* MgZnSiS4 (space group Imma): r2SCAN effective mass of electrons 0.47 m0